Calculated properties

With PBEsol, we obtain for O3-sodium chromite (R-3m, rhombohedral) (-2% [1-100] uniaxial strain) (remark: not the ground state) an average Poisson strain of 0.483 %.

Calculations on hexagonal VTa$_2$N$_3$ (P-6, hexagonal) (+1.6% [1-100] uniaxial strain) with PBEsol yield an average Poisson strain of -0.418 %.

Calculations on Fe6PtAu (P4/mmm) (-0.75% uniaxial strain along [110]) with PBEsol yield an average Poisson strain of 0.255 %.

With PBE, we obtain for trigonal Zn$_4$Hg$_4$S$_7$Se (P3m1, trigonal) (-3% [0001] uniaxial strain) an average Poisson strain of 0.973 %.

With PBE, we obtain for tetragonal CsP$_4$F$_{13}$ (I-4, tetragonal) (-1.5% [001] uniaxial strain) an average Poisson strain of 0.569 %.

With PBEsol, we obtain for trigonal MoSi$_4$C$_5$ (P3m1, trigonal) (+1.5% [0001] uniaxial strain) an average Poisson strain of -0.229 %.

Calculations on rhombohedral AlInO$_3$ (R32, rhombohedral) (+1.5% [0001] uniaxial strain) with PBEsol yield an average Poisson strain of -0.342 %.

Calculations on trigonal SnZrS$_2$Se$_2$ (P3m1, trigonal) (-2% [1-100] uniaxial strain) with PBE+D3(BJ) yield an average Poisson strain of 0.468 %.

Calculations on Ba2RuVO6 (P4/mmm) (+1% uniaxial strain along [110]) with PBE yield an average Poisson strain of -0.223 %.

Calculations on trigonal ordered CuS$_{0.5}$Se$_{0.5}$ (P3m1, trigonal) (-1.5% [11-20] uniaxial strain) with rev-vdW-DF2 yield an average Poisson strain of 0.535 %.

Calculations on Nb2Zr2N3 (I4/mmm) (+2.4% uniaxial strain along [110]) with PBE yield an average Poisson strain of -0.672 %.

With PBEsol, we obtain for rhombohedral NbTaLi$_2$O$_6$ (R-3, rhombohedral) (+1.5% [11-20] uniaxial strain) an average Poisson strain of -0.319 %.

Calculations on NiAs-type CuSn (+1% [0001] uniaxial strain) with r2SCAN yield an average Poisson strain of -0.229 %.

Calculations on trigonal GaIn$_5$N$_6$ (P3m1, trigonal) (-0.5% [0001] uniaxial strain) with PBE yield an average Poisson strain of 0.135 %.

With PBE, we obtain for hexagonal cadmium telluride (-0.5% [0001] uniaxial strain) an average Poisson strain of 0.139 %.

With PBE, we obtain for trigonal AlGaAsSb (P3m1, trigonal) (+2.4% [1-100] uniaxial strain) an average Poisson strain of -0.527 %.